Simulation summary

compound	space group	theory	remark	result
CdO (cadmium monoxide)	Fm3̄m, No. 225	HSE06 with spin–orbit coupling	-	n_i(600 K) 1.5e+16 cm⁻³; n_i(900 K) 5e+17 cm⁻³
Ba2HfZrS6	Fm-3m	r2SCAN with spin–orbit coupling	The undoped crystal's own electrons and holes change the coefficient by 10 μV/K or more up to 10¹⁹ per cm³ at 900 K, and the second set's often at heavier doping and lower temperature too. Those values, of which some even have their sign reversed, hang on the gap, and on giving electrons and holes the same relaxation time. r2SCAN usually makes a gap too narrow. HSE06 gives these bands a gap of 1.25 eV	n_i(600 K) 4e+16 cm⁻³; n_i(900 K) 1.2e+18 cm⁻³
LaOS	Cmce, No. 64	r2SCAN with spin–orbit coupling	-	n_i(900 K) 4.4e+15 cm⁻³
InAsS3	Cmc21	r2SCAN with spin–orbit coupling	The undoped crystal's own electrons and holes change the coefficient by 10 μV/K or more up to 10¹⁸ per cm³ at 900 K, and the second set's often at heavier doping and lower temperature too. Those values hang on the gap, and on giving electrons and holes the same relaxation time. r2SCAN usually makes a gap too narrow. HSE06 gives these bands a gap of 1.48 eV	n_i(600 K) 1.9e+15 cm⁻³; n_i(900 K) 1.4e+17 cm⁻³
cotunnite-type thorium disulphide	-	r2SCAN with spin–orbit coupling	-	n_i(900 K) 2e+16 cm⁻³
pyrargyrite (silver orthothioantimonite)	-	HSE06 with spin–orbit coupling	-	n_i(900 K) 8.1e+15 cm⁻³
zinc blende indium monophosphide	-	r2SCAN with spin–orbit coupling	-	n_i(600 K) 4.3e+14 cm⁻³; n_i(900 K) 2.7e+16 cm⁻³
ZnSiAsP	I212121	HSE06 with spin–orbit coupling	-	n_i(900 K) 1.1e+15 cm⁻³